First-principles data

| Formula | Space group | System | Theory | Remark | Result |
|---|---|---|---|---|---|
| α-cristobalite SiO2(101) with 4.9 single silanols per nm² | - | band of the rock of CH3 bonded to Si (the lower in wavenumber of 2 such; one mode per cell) at the reacting site after the step O-H* + SiMe2(NMe2)2 → O-SiMe2(NMe2)* + HNMe2, 1.6 nm² cell | r2SCAN+rVV10 | not checked against measurements; the product may have lower forms | IR band intensity per simulation cell (electric field along the surface normal) 1.2 km/mol |
| a free-standing (100) film of 8 cation layers cut from tetragonal (P42/nmc) HfO2 | - | indexed on a 3.6 × 3.6 × 5.2 Å cell, with 1 HF taken up on each face per 37 Å² cell | LDA on r2SCAN+rVV10 geometries | not checked against measurements | bulk energy difference ΔE, parent phase minus monoclinic (P21/c) phase 114.6 meV per cation |
| hydroxylated (0001) surface of α-Al2O3 at a bridging OH coverage of 15.3 nm⁻² | - | gain peak (mostly the O-H stretch of hydrogen-bonded OH bonded to two Al; the 3rd highest in wavenumber of 3 such) in the infrared difference spectrum (after less before, reacting groups only, field normal to the surface, 20 cm-1 line width) of the step O-H* + MoF6 → O-MoF5* + HF, 1.4 nm² cell | r2SCAN+rVV10 | not checked against measurements; the product may have lower forms | integrated absorption intensity A gained per cell, as for one IR line of equal height 7.1 km/mol |
| amorphous InGaZnO4 | - | O atom (bonded to 3 In and 1 Zn; to 3 In without the defect; 2.58 Å from the defect) at an O vacancy (charge +2; the missing O was bonded to 1 In, 1 Ga and 2 Zn; nearest metals Zn at 1.9 Å, Ga at 2.1 Å, Zn at 2.5 Å, In at 3.0 Å and Ga at 3.1 Å) | DFT (r2SCAN) | such values missed their lab check; a learned potential made the glass | ¹⁷O quadrupolar coupling constant C_Q 2.43 MHz; EFG tensor asymmetry 0.21 |
| SiH3 adsorbed on O-precovered Ru(0001) with 11.8 O atoms per nm² | - | 1.02 nm² cell | r2SCAN+rVV10//rev-vdW-DF2 | the same calculation in rev-vdW-DF2 missed its lab check on clean surfaces | ΔEf [SiH4(g)/H2(g) reference] -1.09 eV; coverage-induced change in adsorption energy from the clean surface (positive if weaker) 1.89 eV |
| MnP-type NiSi | Pnma, No. 62 | defect pair of a Ni vacancy and a Sn substitutional on Ni, in the lowest form on its migration path | RPBE | a rival form or path lies close; not checked against measurements | relaxation volume 10.1 Å³ |
| antipolar orthorhombic Pbca ZrO2 with cation fractions of 12.5% indium and 12.5% tantalum | - | stress-free, one quasi-random Zr24In4Ta4O64 cell | HSE06 on r2SCAN+rVV10 geometries | not checked against measurements | calculated energy gap (counting any defect levels) 5.1 eV |
| c-BN | - | defect pair of H at an interstitial site and a B vacancy, in its lowest form at each charge | DD-r2SCAN | not checked against measurements | minimum principal component of the elastic dipole tensor, charge state -1, Fermi level at the valence band maximum (positive for expansion) 3.0 eV; middle eigenvalue of the elastic dipole tensor, charge state -1, EF at the valence band maximum (positive for lattice expansion) 5.6 eV; P_max(q = -1, EF = E_VBM), largest eigenvalue of the elastic dipole tensor (positive = expansion) 10.0 eV |
| electron-impact cracking of BeI2 gas to BeI⁺ + I + 2e⁻ | - | - | PBE0-D3(BJ)//ωB97X-D3(BJ) | not checked against measurements | thermodynamic threshold (T = 0 K) 12.29 eV |
| Cl in place of one Ir atom 2.2 Å below the stepped Ir(211) surface | - | Cl relaxes off the site | RPBE on rescaled rev-vdW-DF2 geometries | the same calculation in rev-vdW-DF2 missed its lab check on pure metals; metastable, as the impurity lies over 1 eV lower away from the site | energy to replace one iridium atom with chlorine, referred to gaseous HCl less half a molecule of H2 and to solid iridium 4.88 eV; energy of segregation from the corresponding site 4.6 Å deep to this site (negative if favorable) -0.53 eV |
| pre-abstraction complex for MoO2Cl2 + SiCl3 → MoO2Cl + SiCl4 (gas phase) | - | doublet | r2SCAN-D4//ωB97X-D3(BJ) | not checked against measurements | enthalpy relative to the separated reactants at 298 K -10.1 kJ/mol |
| a-Y2O3 | - | reaction Y-O + H2O → Y-OH + H-O of one molecule with one Y-O bond, lowest found in a search over such bonds | rev-vdW-DF2 on r2SCAN+rVV10 geometries | the same calculation in r2SCAN+rVV10 missed its lab check on reaction energies; a learned potential made the glass; the search is unsure in glasses with a metal; the attacked bond doesn't fully break | energy change on reaction, starting from the free gas and the gas-free glass (negative when favoured) -1.32 eV |
| H2S on an amorphous Si2N2O substrate functionalized with NH2 (1.7/nm²), OH (3.4/nm²) and NH (3.4/nm²) | - | coverage 0.85 per nm², intact | HSE06-D3//r2SCAN+rVV10 | not checked against measurements; one small patch, and a learned potential made the glass; the surface is metastable, as it has a lower form | E_ads (negative for stable adsorption) -0.46 eV |
| fragmentation of surface-bound Mo(NH)Cl into surface-bound MoCl and NH on the (001) face of beta-Mo2N terminated by molybdenum and nitrogen | - | - | rev-vdW-DF2 | this method missed its lab check | barrier height from the adsorbed reactant to the transition state 1.34 eV |
| wurtzite Al0.83Sc0.17N alloyed with Ga at 8.33% of the cation sites | - | stress-free, one quasi-random Al36Sc8Ga4N48 cell | r2SCAN+rVV10 | this method missed its lab check | kt^2 11.0 % |
| fluorine-doped In2O3 (Ia-3) containing 9.5×10²⁰ cm⁻³ of substitutional F_O (2.08% of that sublattice) | - | periodic array of neutral dopants, at the undoped r2SCAN lattice, no spin-orbit coupling | TASK on r2SCAN geometries | not checked against measurements | band velocity at the Fermi surface normalized to the undoped band's (corrected for the dopant array's band folding) 1; band-unfolding weight on the Fermi surface 99 %; F-projected weight of the band at EF 0.5 %; projection of the pristine host band onto the atom the dopant replaces, at the Fermi surface 0.9 % |